## amorphous InGaZnO4 (quenching rate = 270 K/ps) with one O atom replaced by N, at an O site originally bonded to Zn at 2.00 Å, Zn at 2.00 Å, In at 2.09 Å, Ga at 2.26 Å, Fermi level at the conduction band minimum, against ½N2 and ½O2
HSE results
remark: a learned potential made the glass; not checked against measurements, and a related check on crystals missed; one site in one model
defect formation energy, q = -1: 3.87 eV

## Al3Sc in No. 221, free-standing (111) slab, 1.18 nm thick,, 5 atomic layers, with 3.5 Cl atoms/nm² adsorbed in an ordered layer on the top face
PBEsol on rescaled r2SCAN geometries results
remark: not checked against measurements
[E(slab + n Cl) − E(slab) − (n/2) E(Cl2)]/n without ZPE: -2.45 eV

## amorphous In-Ga-Zn oxide (In:Ga:Zn = 10:1:1), O atom (bonded to 4 In; 3.03 Å from the defect) at interstitial H (charge -1; as a hydroxyl; nearest metals Zn at 2.3 Å, Ga at 2.4 Å, In at 2.6 Å, In at 2.6 Å and In at 2.9 Å)
r²SCAN results
remark: such values missed their lab check; a learned potential made the glass; it may ionize in a larger cell; metals trap two of the electrons, and in HSE06 such forms are almost never as stable as charge +1; includes a lasting rearrangement of the glass
¹⁷O quadrupole coupling C_Q (eQV_zz/h): 2.00 MHz
EFG tensor asymmetry: 0.89

## surface reaction Si2H6_ads → SiH3SiH2_ads + H_ads on tetragonal MoSi2(110) terminated by both Mo and Si atoms
harmonic transition-state theory on optB88-vdW//rev-vdW-DF2 results
remark: the same calculation in rev-vdW-DF2 missed its lab check on barriers; an adsorbate has partly split; it probably has a faster way to split
lg(k_fwd/s⁻¹) at 200 °C: 5.2
lg(k_fwd/s⁻¹) at 300 °C: 6.6
lg(k_fwd/s⁻¹) at 400 °C: 7.6
lg(k_rev/s⁻¹) at 300 °C, site-normalised, unit coverages: 3.8

## amorphous oxide with a metal composition of In:Ga:Zn = 1:1:2, Ga atom (neighbours O at 1.83, 1.88 and 1.89 Å; H at 1.55 Å; nearest metal In at 2.89 Å; 1.55 Å from the defect) at an O vacancy holding one H (charge -1; as H on metal; the missing O was bonded to 2 Ga and 1 Zn; nearest metals Ga at 1.6 Å, Zn at 2.0 Å, In at 3.0 Å, Zn at 3.2 Å and Zn at 3.4 Å)
LAK on r2SCAN geometries results
remark: such values missed their lab check; a learned potential made the glass; it may ionize in a larger cell; metals trap two of the electrons, and in HSE06 such forms are almost never as stable as charge +1; includes a lasting rearrangement of the glass
⁷¹Ga quadrupolar coupling constant C_Q: -23.0 MHz
EFG tensor asymmetry: 0.62

## clean Si(100)-p(2×2) with buckled dimers, band of the symmetric C-H stretch of CH3 bonded to Si (3 modes per cell) at the reacting site after the step SiMe3(NMe2) → SiMe3* + NMe2*, 1.2 nm² cell
rev-vdW-DF2 results
remark: the product may have lower forms
mean harmonic wavenumber weighted by IR intensity: 2917 cm⁻¹

## vapor-phase elimination of atomic I from SiHBrI2 to give SiHBrI
PBE0-D3(BJ)//ωB97X-D3(BJ) results
remark: not checked against measurements
BDE at 0 K: 2.98 eV

## In-Zn-O in the amorphous phase (In:Zn at. ratio 1:3), O atom (bonded to 2 In and 2 Zn; 2.93 Å from the defect) at an O vacancy holding one H (charge +1; as H on metal; the missing O was bonded to 3 In and 1 Zn; nearest metals Zn at 2.0 Å, In at 2.1 Å, In at 2.2 Å, In at 2.7 Å and Zn at 2.8 Å)
HSE06 on r2SCAN geometries results
remark: such values missed their lab check; a learned potential made the glass; the sign means little, as η is near 1
¹⁷O quadrupole coupling C_Q (eQV_zz/h): 3.35 MHz

## gaseous AlH2Br, name: bromodihydridoaluminium
B2GP-PLYP-D3(BJ)//ωB97X-D3(BJ) results
VIE: 10.73 eV
adiabatic ionisation energy: 10.37 eV

## amorphous oxide with a metal composition of In:Ga:Zn = 2:2:1, 12 non-hydroxyl O atoms (those within 4 Å of the defect) at interstitial H (charge +1; as a hydroxyl; nearest metals Zn at 2.5 Å, Zn at 2.7 Å, Ga at 2.8 Å, In at 2.8 Å and In at 2.9 Å)
r²SCAN results
remark: not checked against measurements; a learned potential made the glass; without the cell's charged background, about 0.2 eV higher per unit of positive charge
mean initial-state ΔE_B(O 1s) relative to the same atoms with no defect: 0.16 eV

## an O vacancy with added NH near the interface of amorphous Al2O3 on amorphous InGaZnO4, 2.4 Å into the amorphous InGaZnO4 from interface 1
HSE results
remark: one site in one model; a nearby site is lower; a lower state of another sort isn't counted; a lower structure may be missing; not checked against measurements
passivation reaction energy (exothermic negative), chemical potentials from N2 and H2 molecules, Fermi level at midgap of amorphous InGaZnO4: 1.15 eV
passivation reaction energy ΔE (reactant NH3, product H2, negative if exothermic), E_F at amorphous InGaZnO4 midgap: 2.26 eV

## β-Si3N4 in P63/m, Rh on Si's site, in its lowest form at each charge
r²SCAN results
remark: the supercell may bias an open shell's anisotropy; not checked against measurements
slope of the defect formation energy versus biaxial strain in the (001) plane (tensile positive) for charge state 0: -160 meV/%
strain sensitivity of the defect formation energy under [100] uniaxial tensile stress, signed minimum over orientations (q = 0): -160 meV/%
dE_f/dε for uniaxial stress ∥ [100] (ε > 0 in tension, q = 0, max. over orientations): 11 meV/%

## bimolecular gas-phase exchange SiH2I2 + Al(CH3)3 → SiH2ICH3 + Al(CH3)2I
r2SCAN-D4//ωB97X-D3(BJ) results
remark: not checked against measurements
heat of reaction ΔH at 298 K: -90.6 kJ mol⁻¹

## the gas-phase dissociative ionization e⁻ + InF3(C2H4) → InF2(C2H4)⁺ + F + 2 e⁻
ωB97M-V//ωB97X-D3(BJ) results
remark: not checked against measurements
E_th (thermochemical, 0 K): 12.39 eV

## hexafluoroacetylacetone (enol) adsorbed on hydroxylated monoclinic ZrO2(-111), with 4.5 bridging OH per nm², coverage 0.75 per nm², reacted: split into C5HO2F6 (on Zr) and H (on O), 1 O-H bond opened
RPBE-D3//r2SCAN+rVV10 results
remark: not checked against measurements; other products may be lower
reactive chemisorption energy, gas-phase reference (negative = exothermic): -1.46 eV

## amorphous In-Ga-Zn oxide (In:Ga:Zn = 1:3:6), Zn atom (bonded to 4 O; 3.86 Å from the defect) at an O vacancy (charge +2; the missing O was bonded to 4 Zn; nearest metals Zn at 2.2 Å, Zn at 2.3 Å, Zn at 2.5 Å, Zn at 2.6 Å and Zn at 2.7 Å)
LAK on r2SCAN geometries results
remark: such values missed their lab check; a learned potential made the glass
C_Q (e²qQ/h) of ⁶⁷Zn: 26.7 MHz

## amorphous MoO3 with 4.1 OH/nm² (model of the native oxide on Mo), reaction O-H* + MoO2(acac)2 → O-MoO2(acac)* + Hacac (MoO2(acac)2 = bis(acetylacetonato)dioxomolybdenum), 1.46 nm² cell
rev-vdW-DF2//r2SCAN+rVV10 results
remark: r2SCAN+rVV10 missed its lab check on barriers; from a constrained structure, not a true saddle; one patch of a glass that a learned potential made
activation energy from the adsorbed state: 1.58 eV
E_TS − E(separated reactants): 0.03 eV

## OH-terminated amorphous Al2O3 (7.2 OH nm⁻²), reaction OH* + CF3C2H4SH → C3H4F3S* + H2O, 1.11 nm² cell
ωB97M-V//r2SCAN+rVV10 results
remark: r2SCAN+rVV10 missed its lab check on barriers; a lower path may exist; one patch of a glass that a learned potential made; the slab has a lower form
activation energy from the adsorbed state: 0.97 eV
E_TS − E(separated reactants): -0.05 eV

## gas-phase reaction Pt(CO)3(PMe3) → Pt(CO)3 + PMe3
CCSD(T)//PBE0-D3(BJ) results
remark: not checked against measurements
ΔH_diss(298 K) of the bond: 108.6 kJ mol⁻¹

## H3PO4 attack on an In(OH)2(H2O)-OIn(OH)2(H2O) cluster representing In2O3 with In–O bond rupture in aqueous medium, 3 further explicit waters, etchant at 1 mol/L, an alternative to the lowest path found, a path on which the metal first binds the new group
PBE0-D3(BJ)/SMD//B3LYP-D4 results
remark: this method missed its lab check; the metal has fewer neighbors than in many solids, so may react far more easily than its film; the metal may hold too few waters; ωB97M-V's barriers on metals are below measured ones; forms with a further bridge, which can be much lower, were left out
ΔG‡ at 25 °C (maximum rise in G from the reactants or any prior minimum): 37.9 kJ mol⁻¹

## Sn_3 on clean GaN(10-10), lowest form found, unreacted with the surface
rev-vdW-DF2 results
remark: the same calculation in r2SCAN+rVV10 missed its lab check
energy released per atom when isolated adatoms aggregate into the cluster (positive if exothermic): 0.45 eV
energy cost of splitting off one atom as an isolated adatom: 0.82 eV

## reaction H2O2 + Si(SiH3)3(SiH2OH) → H2O + Si(SiH3)3(OSiH2OH) in aqueous solution, undissociated molecules at 1 mol/L in pure water, no explicit solvent
DLPNO-CCSD(T)/CBS//B3LYP-D4 plus ωB97M-V/SMD solvation results
remark: checked against only a few measurements
Gibbs free energy of reaction at 25 °C: -505.6 kJ mol⁻¹

## dissociation of adsorbed MoF into adsorbed Mo and F on Mo(321)
rev-vdW-DF2 results
remark: this method puts whole depositions too far uphill
ΔE_r (each adsorbed species calculated separately): -0.21 eV

## the reaction CH2CC* → CH2C* + C* on Ru/Si-terminated CsCl-type RuSi(110)
rev-vdW-DF2 results
remark: this method missed its lab check
intrinsic activation energy of the surface step, from the adsorbed reactant: 1.48 eV